First-principles data

compound	symmetry	functional	remark	E$_{form}$ [eV atom⁻¹]
Zr2CoPtCu2Al2	P-4m2	LDA	doubtful: it includes the strain energy of another functional's geometry	-0.6
NaKSe	P4/nmm	WC	doubtful: it includes the strain energy of another functional's geometry	-1.2
Cs2SrSnGeTe4	Cm	mBEEF	doubtful: it includes the strain energy of another functional's geometry	-1.0
In5SbAs4	I4/mmm	AM05	doubtful: it includes the strain energy of another functional's geometry	0.0
Au$_2$Na$_2$Rb$_2$SbP	Pm	r²SCAN	-	-0.5
Ru$_2$Si	P6$_3$/mmc	r²SCAN	-	-0.1
ScSiO	R-3m	r²SCAN	-	-2.2
A15 SnTa$_3$	-	r²SCAN+SOC	-	-0.1